Simulation summary

We ran r2SCAN on I trapped at a vacancy of Ni in trinickel silicide (space group Pm-3m, #221) (I next to 11 Ni and 1 Si, one Si atom moved from its own site to a site of Ni) (remark: not checked against measurements; the lowest interstitial has a host atom off its site, which may take a high barrier to reach; the whole cell distorts with the interstitial, so it may depend much on the cell's size; the small cell strains the interstitial, raising its energy) and found that its E_b of interstitial I to the vacancy (no ZPE, E_b > 0 for attraction) is 4.40 eV and its interstitial I–vacancy binding energy including zero-point energy (positive = attractive) is 4.40 eV.